Computed values

r2SCAN+SOC predicts that V(Ga)⁰ (5-fold site) in Ca3Pt2Ga9 [C2/m] (28-atom cell, from the pure elements) (remark: doubtful: it includes the strain energy of another functional's geometry) has an energy of formation of 1.23 eV.

HSE06 hybrid DFT predicts that V(Ge)⁰ in Y4Ir7Ge6 [Im-3m] (34-atom cell, from the pure elements) (remark: doubtful: it includes the strain energy of another functional's geometry) has an energy of formation of 3.62 eV.

r2SCAN+SOC gives Ag(Mg)⁰ in Mg3Y3IrAgCu [P3] (27-atom cell, from the pure elements) (remark: doubtful: it includes the strain energy of another functional's geometry) an energy of formation of 0.01 eV.

r2SCAN meta-GGA gives V(B)⁰ in BaLaPt8B2 [P6/mmm] (36-atom cell, from the pure elements) an energy of formation of 1.00 eV.